First-principles data

Crystal & Symmetry & Case & Functional & Remark & Result \\
\hline
a 3-atom Ti cluster on Ir(111) & - & lowest form found, unreacted with the surface & RPBE & the same calculation in r2SCAN+rVV10 missed its lab check & energy released per atom when isolated adatoms aggregate into the cluster (positive if exothermic) -0.29 eV; E_(N−1) + E_1 − E_N (adsorbed clusters and isolated adatom) -0.45 eV; E_form per atom (vs. bulk metal) -0.99 eV; cohesive energy per atom of the adsorbed cluster, including its bonding to the surface, vs. free atoms (positive = bound) 5.81 eV \\
amorphous silicon oxycarbide with 9% C and no H (modelled as Si42C10O64) & - & reaction Si-C + NH3 → Si-NH2 + H-C of one molecule with one Si-C bond, at one 1.89 Å bond picked as typical, with the attacked Si bonded to 3 O and 1 C, and the leaving C to 4 Si at angles of 107°, 114° and 117° to the bond & PBE0-D3(BJ) on r2SCAN+rVV10 geometries & barely checked against measurements; the glass is a bond-switching model; other bonds change too; probably about 0.2 eV too low, to judge by coupled cluster on molecules; includes the molecule's move from another atom, where it may react more easily & energy barrier relative to the most stable pre-reaction complex at the bond 2.84 eV \\
GaAs (gallium arsenide) & F-43m, no. 216 & C_As at the ESF on the (111) plane, q = -1 & PBEsol on rescaled r2SCAN geometries (VASP) & not checked against measurements; uncertain by about 0.005 eV from the potential step across the fault & dopant segregation energy at the site closest to the fault plane, taken from the side of the polar fault with the lower dopant energy, negative values meaning segregation is favored 0.023 eV; dopant segregation energy at the most favorable site near the fault, taken from the side of the polar fault with the lower dopant energy, negative values meaning segregation is favored 0.019 eV \\
amorphous InGaZnO4 & - & O atom (bonded to 1 In, 1 Ga and 2 Zn; 3.07 Å from the defect) at interstitial H (charge +1; as a hydroxyl; nearest metals Ga at 2.4 Å, Zn at 2.4 Å, Zn at 2.5 Å, Zn at 2.8 Å and Ga at 2.9 Å) & HSE06 on r2SCAN geometries & such values missed their lab check; a learned potential made the glass; the sign means little, as η is near 1 & ¹⁷O quadrupolar coupling constant C_Q -3.23 MHz \\